When the reaction O-H* + Ga2Cl6 → O-Ga2Cl5* + HCl (first ligand exchange) on OH-terminated α-Al2O3(0001) with a bridging-OH coverage of 15.3 per nm² (surface cell area 1.37 nm²) is calculated with RPBE//r²SCAN+rVV10 (remark: not checked against measurements), the overall reaction energy at the best site found, separated reactants to separated products is 0.29 eV.

We ran optB88-vdW//rev-vdW-DF2 on RhCl2* dissociation to RhCl* + Cl* on P/Rh(211) with 3.7 P atoms/nm² (1.07 nm² surface supercell) (remark: this method puts whole depositions too far uphill) and found that its reaction energy with each species adsorbed separately is -0.44 eV.

We ran r²SCAN+rVV10 on the etch step (*Ge)(*GeF)GeF2 + Br(g) → (*Ge)GeBrF2 + *GeF• (Br• breaking the Ge-Ge chain bond; once the site has reacted with 1 F2) on Ge(110), with one F on each top Ge atom (1.36 nm² cell) (remark: not checked against measurements; without the halogen atom's spin-orbit coupling) and found that its ΔE_rxn (separated reactants → product) is -1.53 eV.

We ran HSE06-D3(BJ)//r²SCAN+rVV10 on the reaction O-H* + In(NMe2)3 → O-In(NMe2)2* + HNMe2 (first ligand exchange) on α-cristobalite SiO2(101) with a single-silanol density of 4.9 nm⁻² (1.63 nm² surface cell) (remark: not checked against measurements; other bonds change too) and found that its energy of the separated products relative to the separated reactants is -2.48 eV, its reaction energy ΔE_r before product desorption, referenced to the separated reactants is -3.39 eV and its desorption energy of the gaseous byproduct is 0.92 eV.

When the elementary step CH2CN* → CHCN* + H* on the Al/Cu-terminated η2-CuAl(001) surface, with cell axes ordered b < c < a is calculated with r²SCAN+rVV10//rev-vdW-DF2 (remark: not checked against measurements), the reaction energy with each species adsorbed separately is 0.48 eV.

We ran RPBE//r²SCAN+rVV10 on the etch step (*Si)2(*SiCl)SiCl + HCl(g) → (*Si)(*SiCl)SiCl2 + *SiH (HCl breaking the Si-Si back bond; doped with As; As in place of a subsurface Si, two bonds from the site) on dimerized Si(100)-(2×1) with one terminal Si-Cl bond per dimer atom (1.18 nm² supercell) (remark: not checked against measurements; a state is metallic, and so sensitive to the k-mesh; for very heavy doping, and the dopant's effect is uncertain by about 0.1 eV; other bonds change too; the product probably lies well above its usual form) and found that its ΔE (separated reactants → product) is 1.57 eV.

We ran rev-vdW-DF2 on the reaction Ru(C6H6)(chd)* → Ru(chd)* + C6H6* on Al/Ru-terminated RuAl(110) (chd: 1,3-cyclohexadiene) (remark: this method puts whole depositions too far uphill) and found that its reaction energy with each species adsorbed separately is -2.16 eV.

When the reaction P=O + HCl → P(Cl)-OH of one molecule with one P=O bond in Si28B6P4O75 model of BPSG with three B and two P for every 14 Si (bond length 1.45 Å, P=O site chosen for a low transition state and low product, attacked atom P (4 O), double-bond atom O (1 P)) is calculated with rev-vdW-DF2 on r²SCAN+rVV10 geometries (remark: the same calculation in r2SCAN+rVV10 missed its lab check on reaction energies; the glass is a bond-switching model), the energy of reaction from the separated gas molecule and glass, negative when energetically favored is 0.26 eV.